{"compound": "C₁₃H₁₃BrN₂O₄", "space_group": "P-1", "method": "r²SCAN+rVV10", "mh* (2° from b) [m_0]": 7.3}
{"compound": "RaSr₂F₆", "space_group": "I4/mmm", "method": "r2SCAN meta-GGA", "hole eff. mass (ab plane) [m_0]": 4.0, "mh* along c [m_0]": 9.2}